DFT results

With r2SCANh+SOC, we obtain for Na3Sr3Zn3Bi2As (Imm2) an energy of mixing from NaSrZnBi and NaSrZnAs in the F-43m structure of -6.809 meV/atom.